DFT results

Calculations on ordered Mg0.75Zn0.25Se0.75Te0.25 (Pm, no. 6) (using the Cd3ZnSe3Te cell parameters) with r²SCAN yield a frequency of the lowest Γ-point optical mode (negative values denote imaginary frequencies) of 53.77 cm^-1.